{"formula": "gas-phase reaction BI2CH3 + HI → BI3 + CH4", "xc": "ωB97X-D3(BJ)", "activation entropy at 298 K and 1 bar (from separated reactants, singlet path) [J/(mol K)]": -162.6, "zero-point contribution to the activation enthalpy (from separated reactants, singlet path) [kJ/mol]": 3.9}
{"formula": "cubic diamond (C)", "case": "copper interstitial (Cu_i), charge state q = 0, spin S = 1/2, defect density 1×10²⁰ cm⁻³", "xc": "r2SCAN + T-matrix and Boltzmann transport", "remark": "this method missed its lab check; leaves out scattering by the defect's spin or reorientation; rough, as its electronic state depends on the k-points; rough, as an atom is too loosely held to be harmonic; the force constants are rough", "mean phonon-defect scattering rate (4 THz) [ns⁻¹]": 4.9, "mean phonon-defect scattering rate (6 THz) [ns⁻¹]": 370, "mean phonon-defect scattering rate (8 THz) [ns⁻¹]": 320, "mean phonon-defect scattering rate (12 THz) [ns⁻¹]": 160, "mean phonon-defect scattering rate (16 THz) [ns⁻¹]": 210, "mean phonon-defect scattering rate (24 THz) [ns⁻¹]": 170}
{"formula": "single Mn atom adsorbed on V(110)", "xc": "r2SCAN+rVV10", "remark": "this method missed its lab check on barriers; functionals disagree on its spin; the slab's magnetism may be an artefact", "hopping diffusion barrier in the easiest direction [eV]": 0.157}
{"formula": "amorphous oxide of Ga and Zn in the atomic ratio 1:5", "case": "Zn atom (bonded to 3 O and 1 H; to 4 O without the defect; 2.12 Å from the defect) at an O vacancy holding one H (charge +1; as H on metal; the missing O was bonded to 1 Ga and 2 Zn; nearest metals Ga at 1.7 Å, Zn at 1.9 Å, Zn at 2.1 Å, Ga at 3.2 Å and Zn at 3.2 Å)", "xc": "r²SCAN", "remark": "such values missed their lab check; a learned potential made the glass", "quadrupole coupling C_Q of ⁶⁷Zn [MHz]": 43.2, "field-gradient asymmetry η": 0.24}
{"formula": "Os2Al3", "sg": "I4/mmm", "case": "free-standing 0.36 nm thick (101) film, 6 atomic layers, both faces Al-terminated and cut 0.59 Å above the next Al layer, 300 K, current along [010]", "xc": "RPBE on rescaled r2SCAN geometries", "remark": "not checked against measurements", "ballistic conductance per width [G₀/nm]": 2.68, "ballistic conductance per cross-sectional area [×10¹⁵ S/m²]": 0.563, "ratio to the bulk's ballistic conductance per area": 1.05, "ratio to the bulk's conductivity (at the same constant relaxation time)": 0.592}
{"formula": "hexagonal La2O3", "sg": "P-3m1, no. 164", "case": "interstitial oxygen complexed with interstitial oxygen (O_i–O_i), charge -1, spin 1/2, about C1 symmetry, nucleus: La with 7 O at 2.32 to 2.78 Å, 4.81 Å from the atom with the most spin", "xc": "PBEsol on HSE06 geometries", "remark": "this charge is never the stable one", "net spin on the atom (in its Voronoi cell) [electrons]": 0.011}
{"formula": "a-InGaZnO (In:Ga:Zn = 2:1:3)", "case": "O atom (bonded to 1 In, 1 Ga and 1 Zn; 3.02 Å from the defect) at interstitial H (charge +1; as a hydroxyl; nearest metals Zn at 2.4 Å, In at 2.5 Å, Zn at 2.7 Å, In at 2.7 Å and Ga at 3.0 Å)", "xc": "HSE06 on r2SCAN geometries", "remark": "such values missed their lab check; a learned potential made the glass; includes a lasting rearrangement of the glass", "quadrupole coupling C_Q of ¹⁷O [MHz]": 5.22}
{"formula": "HfF4 (-111) surface", "case": "reaction Hf(CH3)* + F* + Al(CH3)3(g) → Hf(CH3)2* + AlF(CH3)2(g) at a top Hf atom (originally bonded to 6 F), lateral cell area of 1.78 nm²", "xc": "rev-vdW-DF2//r2SCAN+rVV10", "remark": "not checked against measurements", "reaction energy of the ligand's uptake [eV]": 0.32}